LiSO3F (C2/m), +1.5% biaxial strain in the (001) plane, other dimensions held | rVV10 | E$_{strain}$ 1.000 meV/atom | mean in-plane stress (negative in compression) 0.816 GPa
rhombohedral CaRhF$_6$ (R$\bar{3}$) | vdW-DF-cx | magnetic moment per atom 0.12 Bohr magnetons per atom
tetragonal AlHf$_4$N$_4$ (I4/m), at 8 GPa | MACE-MPA-0 (machine-learned potential) (remark: without LO-TO splitting) | top zone-centre optical mode 491 1/cm
tetragonal BaZrN$_2$ (P4/nmm) | r²SCAN | ΔH$_f$ -1.59 eV/atom
zincblende SiC, +3% biaxial strain in the (111) plane | LAK | E$_{strain}$ 32.69 meV/atom | mean in-plane stress (negative in compression) 16.08 GPa
tetragonal SrTiGe (P4/nmm) | SevenNet-0 (machine-learned potential) (remark: doubtful: it relaxed to a cell whose proportions differ from the given one's by over 8%) | mean atomic volume 29.4 Å3/atom
MgZnIn4O8 (F-43m), -0.75% uniaxial strain along [111] | r2SCANh+SOC | theoretical electronic band gap 3.05 eV
orthorhombic Ti$_4$Pt$_4$Ge$_3$Si (Amm2) | r²SCAN | ΔH$_f$ -1.00 eV/atom
rhombohedral Mg$_2$Pb$_2$SnS$_5$ (R3m) | optB86b-vdW (remark: doubtful: it includes the strain energy of another functional's geometry) | ΔH$_f$ -0.98 eV/atom
trigonal Sr$_3$S$_2$Se (P$\bar{3}$m1) | GGA-PBEsol | bulk modulus B$_0$ 50 GPa
orthorhombic ordered In$_{0.75}$Al$_{0.25}$ (Cmmm) | GGA-PBEsol | mean atomic volume 23.5 Å3/atom
orthorhombic Sc$_2$SSe$_2$ (Immm), +3% biaxial strain in the (001) plane | GGA-PBEsol | mean atomic volume 23.1 Å3/atom